Crystal	Symmetry	System	expt.	Method	Remark	Result
Mg8SiSn3	-	(111)-oriented film, ~12 Å thick	-	HLE16	-	electron affinity 3.5 eV
cadmium sulfide (CdS)	R3m, no. 160	neutral vacancy on the S sublattice (VS) (site 4 of 4), 32-site supercell, μ_Cd at the Cd-rich limit	-	HSE06	-	formation energy 1.5 eV
InN6Sc3Y2	Pmmm, no. 47	Cd-on-In substitution (CdIn), substituted fraction x = 1/4	-	LDA	-	theoretical widest gap near the Fermi level 0.374 eV; theoretical gap between filled and empty levels 0.000 eV
Hf4TiVN4	Cm	-	-	PBEsol	-	density of states within about 0.4 eV of the Fermi level 0.446 states/eV per atom; shear modulus (Hill average) 133.1 GPa; Young's modulus (Hill average) 333.1 GPa; highest zone-centre vibration of the computed cell 659.6 cm⁻¹; energy of mixing from Hf2TiN2 and Hf2VN2 in the C2/m structure 8.480 meV/atom; Poisson's ratio (Hill average) 0.251
potassium dichloroiodate (KICl2)	C2/c, no. 15	neutral interstitial K (K_{i}), supercell size: 32 atoms	-	PBEsol	-	net spin moment of the cell 1 μB; largest spin moment on one atom 0.212 μB
Mg2Pb2Se3Te	P1, no. 1	neutral vacancy on the Mg sublattice (VMg) (next to 4 Se and 2 Te), 32-atom simulation cell, with respect to the elemental phases	-	PBEsol	-	formation energy 2.7 eV
GaAl6P4As3	Imm2	Ge substituting for P (site 2 of 2), 1 in 8	-	r2SCAN	-	lattice constant a 3.955 Å; lattice constant b 27.74 Å; lattice constant c 5.551 Å; mean distance from the doped site to its 4 nearest neighbours 2.449 Å; change in volume per atom 1.170 %
BiYZr	I4/mmm, no. 139	-	-	SevenNet-0 (machine-learned potential)	-	formation energy -0.6 eV per atom
CoPt2Ni3	Cm	(010) surface, 5.3 Å film	-	HSE06	doubtful: the cells may differ in a second way, such as a distortion that only some of them made, so their differences needn't come from the stated change	work function 4.6 eV
PtTe	-	(101)-oriented film, roughly 14 Å in thickness, outermost Te sites occupied by Se	-	r2SCAN	-	ionization energy 5.4 eV
cobalt (Co)	R-3m, no. 166	(0001) facet, 14.7 Å thick film	Co (P63/mmc): work function = 5.2 eV (single crystal, (0001) face, angle-resolved photoemission)	r2SCAN	-	work function 4.6 eV
Al6CuNi2Pt3	Cmmm, no. 65	neutral Al-on-Ni antisite (AlNi), supercell size: 24 atoms	-	HSE06	-	density of states within about 0.4 eV of the Fermi level 0.218 states/eV per atom